TaIrSn [F-43m] | r²SCAN | mean Bader basin volume V<sub>Bader</sub> of Ta 15.4 Å^3 | mean Bader basin volume V<sub>Bader</sub> of Ir 24.6 Å^3 | mean Bader basin volume V<sub>Bader</sub> of Sn 19.4 Å^3
sulvanite-type Cu<sub>3</sub>NbTe<sub>4</sub> | r²SCAN+rVV10 | mean Bader basin volume V<sub>Bader</sub> of Cu 16.0 Å^3 | mean Bader basin volume V<sub>Bader</sub> of Nb 15.8 Å^3 | mean Bader basin volume V<sub>Bader</sub> of Te 35.5 Å^3
PtBi<sub>5</sub> [Cm, monoclinic] | r²SCAN+rVV10 | mean Bader basin volume V<sub>Bader</sub> of Pt 24.1 Å^3 | mean Bader basin volume V<sub>Bader</sub> of Bi 30.5 Å^3
Ac2PuO6 [Pnnm] | r²SCAN+U | mean Bader basin volume V<sub>Bader</sub> of Ac 24.5 Å^3 | mean Bader basin volume V<sub>Bader</sub> of Pu 14.0 Å^3 | mean Bader basin volume V<sub>Bader</sub> of O 18.0 Å^3
YMgIr [Pnma, orthorhombic] | r²SCAN | mean Bader basin volume V<sub>Bader</sub> of Y 15.8 Å^3 | mean Bader basin volume V<sub>Bader</sub> of Mg 6.5 Å^3 | mean Bader basin volume V<sub>Bader</sub> of Ir 39.0 Å^3
MnPdAl<sub>2</sub> [P4/mmm, tetragonal] | r²SCAN | mean Bader basin volume V<sub>Bader</sub> of Mn 15.3 Å^3 | mean Bader basin volume V<sub>Bader</sub> of Pd 23.1 Å^3 | mean Bader basin volume V<sub>Bader</sub> of Al 9.1 Å^3
ZrCuP [P-6m2, hexagonal] | r²SCAN | mean Bader basin volume V<sub>Bader</sub> of Zr 14.0 Å^3 | mean Bader basin volume V<sub>Bader</sub> of Cu 13.3 Å^3 | mean Bader basin volume V<sub>Bader</sub> of P 18.2 Å^3
Np<sub>2</sub>H<sub>2</sub>TeS [P-3m1, trigonal] | r²SCAN | mean Bader basin volume V<sub>Bader</sub> of Np 20.4 Å^3 | mean Bader basin volume V<sub>Bader</sub> of H 7.4 Å^3 | mean Bader basin volume V<sub>Bader</sub> of Te 32.9 Å^3 | mean Bader basin volume V<sub>Bader</sub> of S 24.5 Å^3
In<sub>5</sub>GaI<sub>6</sub> [C2/m, monoclinic] | r²SCAN+rVV10 | mean Bader basin volume V<sub>Bader</sub> of In 31.9 Å^3 | mean Bader basin volume V<sub>Bader</sub> of Ga 25.2 Å^3 | mean Bader basin volume V<sub>Bader</sub> of I 48.4 Å^3
Sr<sub>3</sub>Ce<sub>2</sub>UN<sub>6</sub> [C2/m, monoclinic] | r²SCAN | mean Bader basin volume V<sub>Bader</sub> of Sr 17.7 Å^3 | mean Bader basin volume V<sub>Bader</sub> of Ce 17.8 Å^3 | mean Bader basin volume V<sub>Bader</sub> of U 16.6 Å^3 | mean Bader basin volume V<sub>Bader</sub> of N 16.5 Å^3
C2H10Cl4CuN2 [P21/c] | r²SCAN+rVV10 | mean Bader basin volume V<sub>Bader</sub> of N 12.4 Å^3 | mean Bader basin volume V<sub>Bader</sub> of H 4.0 Å^3 | mean Bader basin volume V<sub>Bader</sub> of Cu 10.8 Å^3 | mean Bader basin volume V<sub>Bader</sub> of C 8.4 Å^3 | mean Bader basin volume V<sub>Bader</sub> of Cl 28.4 Å^3
Cu<sub>3</sub>V<sub>2</sub>O<sub>9</sub>(O<sub>2</sub>) [C2/m, monoclinic] | r²SCAN | mean Bader basin volume V<sub>Bader</sub> of Cu 8.8 Å^3 | mean Bader basin volume V<sub>Bader</sub> of V 7.8 Å^3 | mean Bader basin volume V<sub>Bader</sub> of O 14.6 Å^3